formula	system	theory	minimum Hirshfeld α − β electron population of a single OMe ligand	highest Hirshfeld spin population on any one OMe ligand
gaseous TiCl(OMe)3⁻	doublet, anion of: chlorotrimethoxotitanium	ωB97X-D3(BJ)	0.01	0.04
gaseous SiH(OMe)3⁺	doublet, cation of: trimethoxysilane	ωB97X-D3(BJ)	0.03	0.84